Calculated properties

Q: What does HSE06 hybrid DFT give for the (110) surface of Cu2HgGeSe2Te2 in Fmm2 (11.9 Å film)?
A: The theoretical minimum direct band gap is 0.620 eV.

Q: What does HSEsol give for a sheet of GeO in Pca21 (1 layer)?
A: The theoretical minimum direct band gap is 4.474 eV and the hole effective mass (harmonic mean over directions) is 1.869 m_0.

Task: estimate the r2SCAN meta-GGA result for the (100) surface of HgZn4S3Se2 in Imm2 (5.9 Å film).
Answer: theoretical minimum direct band gap 1.944 eV

Q: What does HSE03+SOC give for the (11-20) Al3GaN3As surface in P3m1, #156 (film 8.2 angstroms in thickness)?
A: The theoretical minimum direct band gap is 0.841 eV.

Task: estimate the HSE06 hybrid DFT result for the (11-20) Al3InAs3Sb surface in R3m, #160 (film 6.3 angstroms in thickness).
Answer: theoretical minimum direct band gap 0.886 eV

Task: estimate the HSE12s result for the (100) Zn2Cd3S5 surface in Imm2, #44 (film 5.9 angstroms in thickness).
Answer: theoretical minimum direct band gap 3.018 eV

Q: What does HSE06+D3 give for Sn2TeS6 in P-31m, #162?
A: The theoretical minimum direct band gap is 2.081 eV.

Q: What does HSE06 hybrid DFT give for the (100) surface of Hg2SnSiAs4 in I-4 (9.0 Å film)?
A: The theoretical minimum direct band gap is 1.129 eV.